Simulation summary

Task: estimate the DFT (LDA) result for a neutral palladium interstitial in NaLuPd<sub>6</sub>O<sub>8</sub> in Pm-3 (32 atoms per supercell, pure elements as reference) (remark: doubtful: it includes the strain energy of another functional's geometry).
Answer: formation enthalpy 3.31 eV

Q: What does optB88-vdW give for an indium-for-germanium substitution (site 7 of 9) in Sn<sub>2</sub>Ge<sub>9</sub>Si in P3m1 (1/36 substitution) (remark: doubtful)?
A: The net spin magnetic moment per cell is 0.248 μB and the highest spin magnetic moment among all atomic sites is 0.016 μB.

Q: What does MACE-MPA-0 (machine-learned potential) give for a nickel-for-cobalt substitution (site 3 of 3) in Mn<sub>2</sub>Fe<sub>9</sub>Co<sub>5</sub> in P4/mmm (1/10 substitution)?
A: The substitution energy is 0.33 eV.

Q: What does SG4 give for a neutral nitrogen interstitial in La<sub>2</sub>PtGa in P2<sub>1</sub>/m (cell size N<sub>atoms</sub> = 32)?
A: The D(E) averaged from about 0.4 eV below to about 0.4 eV above E<sub>F</sub> is 0.932 states/eV per atom.

Task: estimate the rVV10 result for Hf<sub>3</sub>TiTe<sub>8</sub> in R-3m.
Answer: volume 31.4 Å³ per atom

Task: estimate the WC result for Zn<sub>2</sub>STe in R3m.
Answer: calculated minimum direct band gap 0.302 eV

Q: What does DFT (LDA) give for the neutral nitrogen vacancy (site 3 of 6) in ScIn<sub>3</sub>Ga<sub>2</sub>N<sub>6</sub> in P3m1 (36 atoms per supercell, pure elements as reference) (remark: doubtful: it includes the strain energy of another functional's geometry)?
A: The formation enthalpy is 2.27 eV.

Q: What does DFT (r2SCAN) give for the neutral cobalt vacancy in RuCoNiAl in I-4m2 (cell size N<sub>atoms</sub> = 32)?
A: The D(E) averaged from about 0.4 eV below to about 0.4 eV above E<sub>F</sub> is 0.650 states/eV per atom, the spin polarisation near the Fermi level is -24.92 %, the net spin magnetic moment per cell is 26.57 μB and the highest spin magnetic moment among all atomic sites is 1.966 μB.

Q: What does HSEsol give for BaV<sub>3</sub>O<sub>8</sub> in R-3?
A: The highest spin magnetic moment among all atomic sites is 0.822 μB.

Task: estimate the DFT (PBEsol) result for W<sub>2</sub>Mo<sub>2</sub>NbCrC<sub>6</sub> in Cm (remark: doubtful: it relaxed to a cell whose proportions differ from the given one's by over 8%).
Answer: D(E) averaged from about 0.4 eV below to about 0.4 eV above E<sub>F</sub> 0.344 states/eV per atom, G<sub>H</sub> 231.6 GPa, VRH Young's modulus 572.2 GPa, highest Gamma-point phonon wavenumber of the calculated cell 674.0 cm^-1, mixing energy relative to WMoCrC<sub>3</sub> and WMoNbC<sub>3</sub> in the Amm2 structure 5.249 meV/atom and Hill-averaged Poisson ratio 0.236

Q: What does PBEsol+SOC give for the (110) ZrMoO<sub>4</sub> surface in I4<sub>1</sub>/amd (thickness t = 3.5 Å) (remark: doubtful)?
A: The electron work function is 3.46 eV.

Task: estimate the DFT (PBEsol) result for the (11-20) Au<sub>2</sub>AgCuIn surface in R3m (thickness t = 7.4 Å).
Answer: electron work function 4.40 eV